DFT results

Within r²SCAN+rVV10, Cs5Pb2S4 in C2/m is found to have a states at Fermi level with spin-orbit coupling of 0.07 per eV per atom.
TiPtSi in #11 was studied in r2SCAN meta-GGA, where its states at Fermi level with spin-orbit coupling equals 0.35 per eV per atom and its cohesive energy with spin-orbit coupling equals 5.86 eV/atom.
Pd4Au3In4 in #71 was studied in r2SCAN meta-GGA, where its states at Fermi level with spin-orbit coupling equals 0.29 per eV per atom.
Sr2Pd6SnP in #166 was studied in r2SCAN meta-GGA, where its states at Fermi level with spin-orbit coupling equals 0.44 per eV per atom.
CsPtUTe3 in #63 was studied in r²SCAN+rVV10, where its states at Fermi level with spin-orbit coupling equals 0.41 per eV per atom.
Within r2SCAN meta-GGA, La2Rh3Sb2 in #199 is found to have a states at Fermi level with spin-orbit coupling of 0.43 per eV per atom.
Zr2GaSb in #11 was studied in r2SCAN meta-GGA, where its states at Fermi level with spin-orbit coupling equals 0.33 per eV per atom.
WRh4Pt7 in #2 was studied in r2SCAN meta-GGA, where its states at Fermi level with spin-orbit coupling equals 1.21 per eV per atom and its cohesive energy with spin-orbit coupling equals 5.51 eV/atom.
AgSnSi2Te6 in #15 was studied in r²SCAN+rVV10, where its states at Fermi level with spin-orbit coupling equals 0.41 per eV per atom.
Within r2SCAN meta-GGA, MnGaAm3S7 in #173 is found to have a states at Fermi level with spin-orbit coupling of 0.77 per eV per atom.
Within r2SCAN meta-GGA, SnGeP2 in #46 is found to have a states at Fermi level with spin-orbit coupling of 0.24 per eV per atom.
Within r2SCAN meta-GGA, CoAuSe2 in #166 is found to have a states at Fermi level with spin-orbit coupling of 0.08 per eV per atom.
MnTi3Te6 in #148 was studied in r2SCAN meta-GGA, where its states at Fermi level with spin-orbit coupling equals 0.48 per eV per atom.
MgBi in #12 was studied in r²SCAN+rVV10, where its states at Fermi level with spin-orbit coupling equals 0.33 per eV per atom.
ScHf3Fe8 in #160 was studied in r2SCAN meta-GGA, where its states at Fermi level with spin-orbit coupling equals 0.49 per eV per atom and its cohesive energy with spin-orbit coupling equals 5.15 eV/atom.
Ba2Pt2Ga3Sn in #8 was studied in r2SCAN meta-GGA, where its states at Fermi level with spin-orbit coupling equals 0.51 per eV per atom.
Mg6Bi2N in Fm-3m was studied in r2SCAN meta-GGA, where its states at Fermi level with spin-orbit coupling equals 0.30 per eV per atom.
Au3Ga2Al in Pmmn was studied in r2SCAN meta-GGA, where its states at Fermi level with spin-orbit coupling equals 0.28 per eV per atom.
Within r2SCAN meta-GGA, TiV2Pt in P42/mmc is found to have a states at Fermi level with spin-orbit coupling of 0.74 per eV per atom and a cohesive energy with spin-orbit coupling of 5.34 eV/atom.
HfZr5C5 in #12 was studied in r2SCAN meta-GGA, where its states at Fermi level with spin-orbit coupling equals 0.32 per eV per atom and its cohesive energy with spin-orbit coupling equals 7.48 eV/atom.
HfZr14Nb in #38 was studied in r2SCAN meta-GGA, where its states at Fermi level with spin-orbit coupling equals 1.01 per eV per atom and its cohesive energy with spin-orbit coupling equals 5.61 eV/atom.
LaAu2Zn2 in #129 was studied in r2SCAN meta-GGA, where its states at Fermi level with spin-orbit coupling equals 0.67 per eV per atom.
Within r²SCAN+rVV10, Rb2Np2S5 in Cmce is found to have a states at Fermi level with spin-orbit coupling of 0.04 per eV per atom.
Ba2FeCmO6 in #225 was studied in r²SCAN+U, where its states at Fermi level with spin-orbit coupling equals 0.19 per eV per atom.
Within r2SCAN meta-GGA, Nb4GaC2Sb in #187 is found to have a states at Fermi level with spin-orbit coupling of 0.34 per eV per atom.
Within r2SCAN meta-GGA, Pd12AgBi3 in #123 is found to have a states at Fermi level with spin-orbit coupling of 0.33 per eV per atom.
Within r²SCAN+rVV10, MnTeSe in #156 is found to have a states at Fermi level with spin-orbit coupling of 0.35 per eV per atom.
Ta7Nb5 in #71 was studied in r2SCAN meta-GGA, where its states at Fermi level with spin-orbit coupling equals 1.29 per eV per atom and its cohesive energy with spin-orbit coupling equals 7.03 eV/atom.
Ca5In4Sb5 in #104 was studied in r²SCAN+rVV10, where its states at Fermi level with spin-orbit coupling equals 0.55 per eV per atom.
YAu2Ga2 in #139 was studied in r2SCAN meta-GGA, where its states at Fermi level with spin-orbit coupling equals 0.41 per eV per atom.
Within r2SCAN meta-GGA, Ir2MnAl in P4/mmm is found to have a states at Fermi level with spin-orbit coupling of 0.42 per eV per atom and a cohesive energy with spin-orbit coupling of 5.62 eV/atom.
HfPt5Ge in #123 was studied in r2SCAN meta-GGA, where its states at Fermi level with spin-orbit coupling equals 0.11 per eV per atom.